Si in No. 227, interstitial H at the 90° Shockley partial, Burgers vector 1/6⟨112⟩, line along ⟨110⟩, glide plane (111), core structure: glide set, with the single-period reconstruction, one defect per 15.4 Å of line | DFT (r2SCAN) | d$_{NN}$(H) at the dislocation core, q = 0 1.49 Å | net atomic charge of H at the dislocation core from Löwdin population analysis, charge state 0 -0.08 e | Hirshfeld-projected atomic moment of hydrogen at the dislocation core for defect charge 0 0.02 Bohr magnetons | distance of the lowest-energy site from the dislocation core centre, charge state 0 0.2 Å | excess Voronoi volume, in the undecorated dislocation core, of the lowest-energy site for defect charge 0 -0.7 %
AlAs in No. 216, interstitial H at the As core of the 30° Shockley partial, Burgers vector 1/6⟨112⟩, line along ⟨110⟩, glide plane (111), core structure: glide set, with its core atoms paired along the line, one defect per 16.1 Å of line | DFT (r2SCAN) | distance between hydrogen and its closest atom in the bulk, charge -1 1.85 Å | Löwdin partial charge of H in the bulk for the -1 charge state -0.24 e
GaP in No. 216, interstitial H at the P core of the 30° Shockley partial, Burgers vector 1/6⟨112⟩, line along ⟨110⟩, glide plane (111), core structure: glide set, with its core atoms paired along the line, one defect per 15.4 Å of line | DFT (r2SCAN) | d$_{NN}$(H) at the dislocation core, q = -1 1.42 Å | net atomic charge of H at the dislocation core from Löwdin population analysis, charge state -1 0.04 e | distance of the lowest-energy site from the dislocation core centre, charge state -1 0.9 Å | excess Voronoi volume, in the undecorated dislocation core, of the lowest-energy site for defect charge -1 2.0 %